Calculated properties

Task: estimate the HSE06 hybrid DFT result for MgAu2CoC in P4/mmm, no. 123 (remark: doubtful: the run may have ended in a false, metastable or unconverged electronic or spin state).
Answer: density of states within about 0.2 eV of the Fermi level 0.181 states/eV per atom, spin polarisation near the Fermi level -35.76 %, shear modulus (Hill average) 36.40 GPa, Young's modulus (Hill average) 99.48 GPa, elastic constant C11 235.6 GPa and elastic constant C12 77.04 GPa

Q: What does HSE06+D3(BJ) give for α-tetrathiafulvalene (C6H4S4) in P21/c (+1.5% biaxial strain in the (001) plane) (remark: doubtful)?
A: The mean electron effective mass is 1.41 electron masses.

Q: What does DFT (PBEsol) give for Cs2Eu2PAs in P4mm?
A: The volume is 35.9 Å³ per atom.

Q: What does DFT (PBEsol) give for Fe3PtNi2 in P3m1, no. 156?
A: The volume is 11.9 Å³ per atom.

Q: What does r2SCANh give for In2Al2P3Sb in Cm, no. 8?
A: The calculated band gap is 1.26 eV.

Q: What does HSE06+BSE give for Sr2V2O7 in C2/m, no. 12?
A: The binding energy of the lowest direct exciton is 2.525 eV, the energy of the lowest bright exciton is 3.124 eV and the refractive index at 589 nm with excitons is 1.903.

Task: estimate the HSE06 hybrid DFT result for Ti2MoGe2 in P4/mbm, no. 127.
Answer: calculated band gap 0.00 eV

Task: estimate the r2SCAN meta-GGA result for PbMgS2 in P3m1 (at 2 GPa).
Answer: hole mass (harmonic mean over directions) 0.618 m_e

Task: estimate the HSEsol result for Cr3NbHf2N6 in P3m1, no. 156 (at 7.5 GPa).
Answer: largest spin moment on one atom 2.652 μB

Q: What does SG4 give for TaNbMo14 in Cmmm, no. 65?
A: The calculated band gap is 0.00 eV.

Q: What does DFT-LDA give for Cu3CS4 in I-42m, no. 121 (+1% strain along [001], no Poisson relaxation) (remark: doubtful: the average over energy may be far from the value at the Fermi level itself, and can even change the other way)?
A: The density of states within about 0.2 eV of the Fermi level is 0.636 states/eV per atom.

Q: What does PET-OMat-S (machine-learned potential) give for Mg2GeSe4 in Fd-3m, no. 227?
A: The formation energy is -0.73 eV per atom.